siloxane-bridged α-quartz SiO2(0001), bare, Hf atom (in C9H24HfN3; bonded to 3 N, and to O of the surface) of the adsorbed product of the step Hf(NEtMe)4 → Hf(NEtMe)3* + NEtMe*, coverage 0.70 per nm² | r2SCAN ΔSCF on r2SCAN+rVV10 geometries (remark: its lab check passed, but had no case like this; its calibration, in a metal, may not carry over; the product may have lower forms; less sure for a transition metal in a compound) | core-level Hf 4f7/2 binding energy (from the vacuum level of the adsorbate-free surface, calibrated to one measured line) 20.67 eV
amorphous InZnO_x (In/Zn = 1/3), O atom (bonded to 3 In; 2.91 Å from the defect) at an O vacancy holding two H (charge +2; as one H on metal and a hydroxyl; the missing O was bonded to 1 In and 3 Zn; nearest metals In at 1.9 Å, Zn at 2.2 Å, Zn at 2.2 Å, Zn at 2.3 Å and In at 3.3 Å) | r²SCAN (remark: not checked against measurements; a learned potential made the glass; without the cell's charged background, about 0.2 eV higher per unit of positive charge; with the core hole its sign may differ) | initial-state O 1s binding-energy shift (relative to its element's mean in the defect-free film) -0.23 eV | initial-state O 1s binding-energy shift (relative to the same atom without the defect) 0.09 eV
reaction Mo((CH3)3CN)2(N(CH3)2)2* → Mo(CH3C(CH2)(CH3)N)((CH3)3CN)(N(CH3)2)2* + H* on Si-terminated tetragonal MoSi2(112) precovered with 4.8 H per nm², 1.65 nm² cell | rev-vdW-DF2 | C-H distance in the transition state (breaking bond) 1.57 Å | magnitude of the transition state's imaginary frequency (rigid slab) 1327 cm-1 | net Bader charge on the adsorbate in the transition state -1.16 e | zero-point correction to the forward barrier -0.20 eV
diffusion of the F interstitial or interstitialcy in bulk WC-type TaN | RPBE (remark: not checked against measurements) | migration barrier 3.36 eV
monoclinic Hf0.5Zr0.5O2, space group P21/c, doped with barium (3.12% of cation sites) and containing 1.56% compensating oxygen vacancies, clamped to the polar phase's (111) plane at +2% biaxial strain, in its own lowest orientation, one quasi-random Zr16Hf15BaO63 cell | LDA (remark: not checked against measurements) | energy relative to the polar Pca21 film -10.2 meV per formula unit
cyclo[CCH2CH2CHCCH2CHCH]* + * → cyclo[CCH2CHCHCCH2CHCH]* + H* over Rh(100) | optB88-vdW//rev-vdW-DF2 (remark: the same calculation in rev-vdW-DF2 missed its lab check) | activation barrier from the adsorbed reactant 0.45 eV
w-AlN, Mg_Al-Si_Al pair, charge 0, C1 symmetry, atom: the defect's Si, with 4 N as neighbours | PBEsol at r2SCAN's lattice | single-atom (Einstein) wavenumber (stiffest axis, with all other atoms held) 580 cm-1
the reaction SiI3N(CH3)2* → N(CH3)2* + SiI3* on Sc/Si-terminated ScSi(010) (axes c < a < b) | RPBE//rev-vdW-DF2 (remark: it probably has a faster way to split; only an estimate, as no saddle converged; a reactant or product has no intact minimum) | energy of the transition state relative to the gas-phase reactant -0.08 eV
amorphous indium gallium zinc oxide with an atomic ratio of In:Ga:Zn = 2:3:1, O atom (bonded to 1 Ga and 3 Zn; 3.75 Å from the defect) at an O vacancy (charge 0; the missing O was bonded to 3 In; nearest metals In at 1.8 Å, In at 2.0 Å, In at 2.5 Å, Zn at 3.4 Å and Ga at 3.5 Å) | r²SCAN (remark: such values missed their lab check; a learned potential made the glass) | quadrupole coupling C_Q of ¹⁷O -1.74 MHz | field-gradient asymmetry η 0.59
Si dangling bond (backed by three Si) with added Br near the interface of SiO2 on Si0.75Ge0.25(001) strained to Si, 0.8 Å into the Si0.75Ge0.25 from interface 2 | r²SCAN (remark: one site in one model; the site was built around H, so may be tight; a lower structure may be missing; not checked against measurements) | binding energy (positive if bound) relative to a free Br atom (charge 0 before and after) 2.57 eV | binding energy (positive if bound) relative to a free Br atom (Fermi level at the VBM of Si0.75Ge0.25) 2.57 eV | binding energy (positive if bound) relative to a free Br atom (Fermi level at mid-gap of Si0.75Ge0.25) 2.57 eV | binding energy (positive if bound) relative to a free Br atom (Fermi level at the CBM of Si0.75Ge0.25) 2.44 eV
zinc-blende GaAs in F-43m, Zn on Ga's site next to a vacancy of As, net spin 0 μB at charge 0 and 1 μB at charge -1, in a metastable form at charge 0 | HISS (remark: one charge is never the lowest (negative U); such values missed their lab check) | vertical photoionization energy (electron release from charge -1) 0.82 eV | vertical emission energy if radiative (hole capture at charge -1) 0.90 eV
amorphous indium gallium zinc oxide with an atomic ratio of In:Ga:Zn = 2:1:2, O atom (neighbours Zn at 2.00 Å (which has 4 O), Zn at 2.08 Å (6 O), In at 2.11 Å (5 O), In at 2.16 Å (5 O); 2.46 Å from the defect) at an O vacancy (charge +2; the missing O was bonded to 2 In and 1 Zn; nearest metals In at 2.3 Å, Zn at 2.6 Å, Zn at 2.8 Å, In at 2.9 Å and Zn at 3.2 Å) | r²SCAN (remark: such values missed their lab check; a learned potential made the glass) | quadrupole coupling C_Q of ¹⁷O 2.28 MHz | field-gradient asymmetry η 0.76